Computed values

compound, system, functional, remark, result
amorphous Al2O3 surface with an OH density of 7.2 nm⁻², "reaction O-H* + MoCp2H2 → O-MoH2(C5H5)* + CpH (MoCp2H2 = bis(cyclopentadienyl)dihydridomolybdenum), surface cell area 1.11 nm²", rev-vdW-DF2//r2SCAN+rVV10, r2SCAN+rVV10 missed its lab check on barriers; one patch of a glass that a learned potential made; the slab has a lower form, energy barrier with respect to the adsorbed state 1.64 eV; apparent barrier (transition state vs. separated reactants) 0.64 eV
"clean strained Ge(001)-(2×1), ε∥ = −1.5%", "reaction SiH4(g) → SiH3* + H* (dissociative adsorption) at the two atoms of one dimer (bare Ge and bare Ge), 2.48 nm² supercell", r2SCAN+rVV10, this method missed its lab check on barriers, activation energy with respect to the adsorbed reactant 0.60 eV; apparent activation energy (TS relative to the separated reactants) 0.23 eV; backward reaction barrier 1.72 eV; overall energy barrier (largest rise from any state to a later one) 0.60 eV
"β-Si3N4 (10-10) surface with NH2 and NH densities of 4.5 and 4.5 nm⁻², respectively", "reaction N-H* + HfCl4 → N-HfCl3* + HCl (first ligand exchange), 1.32 nm² supercell", r2SCAN+rVV10, this method missed its lab check on barriers, "activation energy with respect to the adsorbed reactant 0.54 eV; apparent activation energy (TS relative to the separated reactants) -1.59 eV; activation energy of the reverse reaction starting from the adsorbed products 0.35 eV; energetic span δE, max(Ej − Ei) with state j after state i, desorption included 1.63 eV"
H-covered 4H-SiC(000-1), "reaction SiCl2(g) + H* → SiHCl2* (insertion in a surface bond) at a surface C atom, 0.98 nm² supercell", rev-vdW-DF2//r2SCAN+rVV10, not checked against measurements, activation energy with respect to the adsorbed reactant 1.80 eV; apparent activation energy (TS relative to the separated reactants) 1.45 eV; backward reaction barrier 3.19 eV; overall energy barrier (largest rise from any state to a later one) 1.80 eV
bare Mo(110) surface, "reaction SiPh(OMe)3 → C9H13O3Si* + H* (by C-H scission; SiPh(OMe)3 = trimethoxy(phenyl)silane), surface cell area 1.12 nm²", rev-vdW-DF2//r2SCAN+rVV10, r2SCAN+rVV10 missed its lab check on barriers; crowded by its periodic images, energy barrier with respect to the adsorbed state 0.81 eV; apparent barrier (transition state vs. separated reactants) -3.17 eV
"clean strained Si(001)-(2×1), ε∥ = −3.0%", "reaction Te (adatom) + Si (top layer) → Te (top layer) + Si (adatom) (an adatom's exchange into the top layer), 2.22 nm² supercell", HSE06-D3(BJ)//r2SCAN+rVV10, not checked against measurements, activation energy 1.78 eV; backward reaction barrier 0.80 eV
"clean Si(001)-2×1, with its top three layers of Ge", "reaction PH3(g) → PH2* + H* (dissociative adsorption) at the two atoms of one dimer (bare Ge and bare Ge), 2.36 nm² cell", RPBE//r2SCAN+rVV10, r2SCAN+rVV10 missed its lab check on barriers, activation energy with respect to the adsorbed reactant 0.95 eV; apparent activation energy (TS relative to the separated reactants) 0.57 eV; backward reaction barrier 1.33 eV
bare Au(111) surface, "etch step CHF3(g) → CHF2 (on 1 Au) + F (on 2 Au) (CHF3 breaking its C-F bond), 1.16 nm² supercell", RPBE//r2SCAN+rVV10, not checked against measurements; a structure isn't fully relaxed, reaction barrier with respect to the adsorbed reactant 2.96 eV; energy of the transition state relative to the isolated reactants 3.09 eV; backward reaction barrier 0.90 eV; overall barrier (largest rise from any state to a later one) 3.09 eV
non-crystalline HfO2 with 6.7 F atoms per square nanometre, "ligand transfer F* + Si(CH3)4 → CH3* + SiF(CH3)3, which hands CH3 to a top Hf atom (originally bonded to 5 F and 1 O), 1.19 nm² supercell", HSE06-D3(BJ)//r2SCAN+rVV10, "r2SCAN+rVV10 missed its lab check on barriers; one patch of a glass that a learned potential made; the surface is metastable, as it has a lower form", "reaction barrier with respect to the adsorbed reactant 2.16 eV; energy of the transition state relative to the isolated reactants 1.33 eV; Ea,rev (from the adsorbed products) 1.13 eV; highest overall barrier between any state and a later state, with the desorption step counted 2.16 eV"
amorphous SiO2 surface with an OH density of 4.1 nm⁻², "reaction [C2H3O2]* + Mo(C6H6)2 → [C2H3O2]Mo(C6H6)* + C6H6 at a full inhibitor layer of acetic acid (bound by AcOH + OH* → C2H3O2* + H2O; 3.4 per nm²), less one molecule per cell,, surface cell area 1.45 nm²", r2SCAN+rVV10, "not checked against measurements; from a constrained structure, not a true saddle; one patch of a glass that a learned potential made; the slab has a lower form", energy barrier with respect to the adsorbed state 1.78 eV
"Si(110), with one H on each top Si atom", "etch step (*Si)(*SiH)2SiH + NH3(g) → (*SiH)2SiH(NH2) + *SiH (NH3 breaking the Si-Si back bond), 1.25 nm² cell", rev-vdW-DF2//r2SCAN+rVV10, r2SCAN+rVV10 missed its lab check on barriers, reaction barrier measured from the adsorbed initial state 1.06 eV; E(TS) − E(separated reactants) 0.91 eV; ΔE‡_rev 0.69 eV; overall energy barrier (largest rise from any state to a later one) 1.06 eV
GaP(001)-2×2:H, "reaction AsH3(g) + H* → AsH2* + H2(g) (exchange with a surface group; the molecule's H atom bonds to the surface group's H atom, and the rest of the molecule stays on the surface) at a surface P atom, one hydrogen bonded to each dimer, in-plane cell area 1.18 nm²", ωB97M-V//r2SCAN+rVV10, not checked against measurements, "activation energy with respect to the adsorbed reactant 1.92 eV; apparent activation energy (TS relative to the separated reactants) 1.59 eV; activation energy of the reverse reaction starting from the adsorbed products 1.09 eV; energetic span δE, max(Ej − Ei) with state j after state i, desorption included 1.92 eV"
tungsten (110) surface with an ordered (2×1) oxygen adlayer in three-fold hollows at half-monolayer coverage, "reaction Hf(NEtMe)4 → Hf(NEtMe)3* + NEtMe* (Hf(NEtMe)4 = tetrakis(ethylmethylamido)hafnium), surface cell area 1.13 nm²", r2SCAN+rVV10, this method missed its lab check on barriers; crowded by its periodic images, energy barrier with respect to the adsorbed state 0.12 eV; apparent barrier (transition state vs. separated reactants) -2.61 eV
"Ru(0001), with a quarter layer of O in hcp hollows (2×2)", "reaction RuCp2 → C10H9Ru* + H* (by C-H scission, on the surface's metal atoms; RuCp2 = bis(cyclopentadienyl)ruthenium), 1.01 nm² cell", r2SCAN+rVV10, this method missed its lab check on barriers, energy barrier with respect to the adsorbed state 0.34 eV; apparent barrier (transition state vs. separated reactants) -0.76 eV
a-Si:H supercell of composition H12Si108 (hydrogen atomic fraction 10%), "reaction Si-Si + H2O → Si-OH + H-Si of one molecule with one Si-Si bond, at one 2.43 Å bond picked for a low transition state and for a low product, with the attacked Si bonded to 4 Si, and the leaving Si to 4 Si at angles of 62°, 91° and 119° to the bond", PBE0-D3(BJ) on r2SCAN+rVV10 geometries, "barely checked against measurements; a learned potential made the glass; probably about 0.2 eV too low, to judge by coupled cluster on molecules; the highest of 2 saddles", activation energy Ea from the lowest-energy pre-reaction state at the bond 0.57 eV
"hydroxylated (0001) surface of wurtzite-type ZnO, bearing 5.6 bridging OH groups per square nanometre", "reaction O-H* + Ga(NMe2)3 → O-Ga(NMe2)2* + HNMe2 (first ligand exchange), 1.08 nm² supercell", HSE06-D3(BJ)//r2SCAN+rVV10, r2SCAN+rVV10 missed its lab check on barriers; a higher saddle may lie on the way; the polar slab has an unscreened field, "activation energy with respect to the adsorbed reactant 0.71 eV; apparent activation energy (TS relative to the separated reactants) -1.99 eV; activation energy of the reverse reaction starting from the adsorbed products 1.22 eV; energetic span δE, max(Ej − Ei) with state j after state i, desorption included 0.88 eV"